Compound & Symmetry & System & Theory & Remark & Result \\
\hline
ZrHfO₄ & Pc & carbon–titanium complex (C_O–Ti_Hf), polar orthorhombic phase, Hf and Zr in alternate (001) planes, charge +1, spin 1/2, on the O site with 2 Hf and 1 Zr at a mean 2.11 Å, about C1 symmetry, nucleus: Hf with 6 O at 2.10 to 2.29 Å and 1 C at 2.29 Å, 2.29 Å from the atom with the most spin & r2SCAN on HSE06 geometries & this charge is never the stable one & net spin on the atom (in its Voronoi cell) 0.054 electrons \\
beta-Si3N4 & P63/m & C on Si's site next to Ge on Si's site, charge +1, spin 1/2, about C1 symmetry, nucleus: Si with 4 N at 1.72 to 1.74 Å, 3.34 Å from the atom with the most spin & DD-PBE0 on HSE06 geometries & - & net spin on the atom (in its Voronoi cell) 0.001 electrons \\
baddeleyite-type HfO₂ & - & sulfur–hydrogen complex (S_O–Hᵢ), charge 0, spin 1/2, on the O site with 3 Hf at a mean 2.08 Å, about C1 symmetry, nucleus: Hf with 1 H at 1.98 Å, 6 O at 2.05 to 2.39 Å and 1 S at 2.39 Å, 1.98 Å from the atom with the most spin & PBEsol on HSE06 geometries & this charge is never the stable one & net spin on the atom (in its Voronoi cell) 0.110 electrons \\
4H-SiC & - & silicon–carbon complex (Si_C–Cᵢ), 4H polytype, charge +1, spin 1/2, on the quasi-cubic site of C, about Cs symmetry, nucleus: Si with 4 C at 1.80 to 1.89 Å, 1.8 Å from the atom with the most spin & PBEsol on HSE06 geometries & this charge is never the stable one & net spin on the atom (in its Voronoi cell) 0.005 electrons \\
monoclinic ZrO2 & P21/c & Ir on Zr's site, charge +2, spin 3/2, about C1 symmetry, nucleus: Ir with 6 O at 1.87 to 2.01 Å, part of the defect and with the most spin & HSE06 & - & net spin on the atom (in its Voronoi cell) 1.633 electrons; net s spin on the atom (in its PAW sphere) 0.092 electrons; net p spin on the atom (in its PAW sphere) 0.011 electrons; net d spin on the atom (in its PAW sphere) 1.640 electrons; net f spin on the atom (in its PAW sphere) 0.001 electrons \\
anatase TiO₂ & I4₁/amd & nitrogen–nitrogen complex (N_O–N_O), charge +1, spin 1/2, about Cs symmetry, nucleus: Ti with 4 O at 1.84 to 1.93 Å and 2 N at 1.90 to 2.23 Å, 2.23 Å from the atom with the most spin & DD-PBE0 on HSE06 geometries & this charge is never the stable one & net spin on the atom (in its Voronoi cell) 0.010 electrons \\
zincblende GaP & - & tungsten replacing gallium, charge +1, spin 1, about Td symmetry, nucleus: P with 4 Ga at 2.35 to 2.37 Å, 5.94 Å from the atom with the most spin, mean of 12 alike & DD-PBE0 on HSE06 geometries & - & net spin on the atom (in its Voronoi cell) 0.005 electrons \\
zinc-blende SiGe & F-43m & Ni on Si's site, an ordered alloy, charge -1, spin 1/2, about Cs symmetry, nucleus: Ni with 4 Ge at 2.29 to 2.35 Å, part of the defect and with the most spin & HSE06 & not the lowest state that a search found; not HSE06's ground state & net spin on the atom (in its Voronoi cell) 0.887 electrons; net s spin on the atom (in its PAW sphere) 0.006 electrons; net p spin on the atom (in its PAW sphere) 0.018 electrons; net d spin on the atom (in its PAW sphere) 0.793 electrons \\
diamond cubic Si & Fd-3m & Au on Si's site next to S on Si's site, charge 0, spin 1/2, about Cs symmetry, nucleus: Au with 3 Si at 2.35 to 2.38 Å and 1 S at 2.77 Å, part of the defect and with the most spin & r2SCAN on HSE06 geometries & - & net spin on the atom (in its Voronoi cell) 0.194 electrons \\
zircon-type HfSiO₄ & - & nitrogen–phosphorus complex (N_O–P_Si), charge -1, spin 1/2, about C1 symmetry, nucleus: P with 3 O at 1.55 to 1.58 Å and 1 N at 1.56 Å, part of the defect, 3.65 Å from the atom with the most spin & HSE06 & this charge is never the stable one & net spin on the atom (in its Voronoi cell) 0.010 electrons; net p spin on the atom (in its PAW sphere) 0.005 electrons; net d spin on the atom (in its PAW sphere) 0.004 electrons \\
zincblende GaAs & - & selenium–hydrogen complex (Se_As–Hᵢ), charge +1, spin 1/2, about C3v symmetry, nucleus: Se with 1 H at 1.76 Å and 3 Ga at 2.52 to 2.53 Å, part of the defect and with the most spin & PBEsol on HSE06 geometries & this charge is never the stable one & net spin on the atom (in its Voronoi cell) 0.313 electrons \\
α-Al₂O₃ & - & nitrogen–copper complex (N_O–Cuᵢ), charge -1, spin 1/2, about C1 symmetry, nucleus: Cu with 1 N at 1.93 Å, 3 O at 2.01 to 2.29 Å and 2 Al at 2.12 to 2.25 Å, part of the defect, 2.12 Å from the atom with the most spin & PBEsol on HSE06 geometries & this charge is never the stable one & net spin on the atom (in its Voronoi cell) 0.205 electrons \\